DFT results

Formula; Case; Functional; Remark; Result
reaction TiCpCl3* + Si* → TiCpCl2* + SiCl* on Si/Ti-terminated Ti5Si3(0001); -; r2SCAN+rVV10//rev-vdW-DF2; "this method puts whole depositions too far uphill; run without spin, with rev-vdW-DF2's change with spin added; the program warned about an electronic state; an adsorbate's ring lies on the surface, and has nearly left its metal"; energy of reaction with all species adsorbed separately -1.01 eV
a-Ga2O3; "O atom (bonded to 3 Ga; 3.61 Å from the defect) (the lower in coupling of 2 such) at interstitial H (charge -1; as a hydroxyl; nearest metals Ga at 2.3 Å, Ga at 2.5 Å, Ga at 2.7 Å, Ga at 2.8 Å and Ga at 3.0 Å)"; LAK on r2SCAN geometries; "such values missed their lab check; a learned potential made the glass; metals trap two of the electrons; includes a lasting rearrangement of the glass"; ¹⁷O quadrupole coupling constant (C_Q) 4.28 MHz